Computed values

a-InGaZnO₄ (cooling rate 3 K/ps), Zn atom (neighbours O at 1.84, 1.88 and 2.01 Å; nearest metal Ga at 3.13 Å; 2.01 Å from the defect) at an O vacancy (charge +1; the missing O was bonded to 1 In, 1 Ga and 1 Zn; nearest metals In at 2.0 Å, Zn at 2.0 Å, Ga at 2.6 Å, Ga at 3.2 Å and In at 3.8 Å) by HSE06 on r2SCAN geometries (remark: not checked against measurements; a learned potential made the glass; it may ionize in a larger cell; the isotropic part lacks core polarization; this form is never the stable one in HSE06) → isotropic ⁶⁷Zn hyperfine coupling 36.8 MHz, principal ⁶⁷Zn hyperfine value (smallest in size) 33.6 MHz, principal ⁶⁷Zn hyperfine value (middle in size) 35.6 MHz, principal ⁶⁷Zn hyperfine value (largest in size) 41.1 MHz